DFT results

bare (1-102) surface of α-Al2O3, ordered monolayer of the phosphonic acid C18H39O3P (R-PO(OH)2 → RPO3H* + H*, R = octadecyl, H* on a surface anion), 2-molecule cell, 2.74 molecules/nm²; rev-vdW-DF2 (remark: not checked against measurements; protons moved, so the layer isn't quite the equation's product); per-molecule reaction energy ΔEr (from the uncoated surface and gaseous reactant, ΔEr < 0 favorable) -5.33 eV; reaction energy per unit area relative to the uncoated surface and gas-phase molecules (negative = favorable) -14.6 eV/nm²